Computed values

Crystal & Space group & Functional & Remark & Result \\
\hline
AlSe & No. 166 & HSE06+D3(BJ) & - & calculated band gap 1.63 eV \\
NaMgIrH6 & F-43m & PBEsol & - & electron effective mass 0.49 m_e \\
BaLaF5 & No. 15 & WC & doubtful: it includes the strain energy of another functional's geometry & formation energy -4.01 eV/atom \\
Ni2Cu3 & No. 164 & r²SCAN+rVV10 & - & formation energy 0.33 eV/atom \\